| Compound | Case | Functional | Remark | ΔG of reaction at 25 °C, 1 bar per gas [eV] | ΔG of reaction at 400 °C, 1 bar per gas [eV] | ΔG of reaction at 900 °C, 1 bar per gas [eV] |
|---|---|---|---|---|---|---|
| carbon-doped oxide (SiCOH) with two CH3 for every three Si (amorphous Si27C18O45H54 model) | reaction Si-O + H2 → Si-H + H-O of one molecule with one Si-O bond, at one 1.64 Å bond picked as typical, with the attacked Si bonded to 3 O and 1 C, and the leaving O to 2 Si at an angle of 134° to the bond | r2SCAN+rVV10 | this method missed its lab check on reaction energies; the glass is a bond-switching model | 1.70 | 2.15 | 2.75 |
| hydrogenated amorphous silicon carbonitride (SiCN:H) with 39% H (modelled as Si36N22C28H54) | reaction Si-N + H2S → Si-SH + H-N of one molecule with one Si-N bond, at one 1.79 Å bond picked for a low product, with the attacked Si bonded to 4 N, and the leaving N to 3 Si at angles of 112° and 127° to the bond | r2SCAN+rVV10 | this method missed its lab check on reaction energies; the glass is a bond-switching model | -0.62 | 0.00 | 0.77 |